Crystal  Space group  Case  Theory  Result
rutile RhO<sub>2</sub>(100) surface  -  terminated by O over Rh  r²SCAN  moment within spheres of topmost atoms (Rh) 0.43 μB
MgRu2O6  P42/mnm  (101) surface, ending in O over RuO  r²SCAN  moment within spheres of topmost atoms (Ru) 0.68 μB
MnOHCl(101) surface  Pnma, orthorhombic  terminated by Cl over Cl and H  r²SCAN+U+rVV10  moment within spheres of topmost atoms (Mn) 4.19 μB
VSe4  C2/c  (10-1) surface, ending in Se over 2 Se and Se  r²SCAN+rVV10  moment within spheres of topmost atoms (V) 1.17 μB
Pt<sub>2</sub>CeB(0001) surface  P6<sub>2</sub>22, hexagonal  terminated by half a layer of B over CePt<sub>2</sub>  r²SCAN  moment within spheres of topmost atoms (Ce) 1.00 μB
NiAs-type TiSb(0001) surface  -  terminated by half a layer of Ti over Sb  r²SCAN  moment within spheres of topmost atoms (Ti) 1.18 μB
V<sub>4</sub>As<sub>3</sub>(10-1) surface  C2/m, monoclinic  terminated by As over V and VAs  r²SCAN  moment within spheres of topmost atoms (V) 1.88 μB
CaV2O4  C2221  (130) surface, ending in CaO over 2 O  r²SCAN+U  moment within spheres of topmost atoms (V) 1.46 μB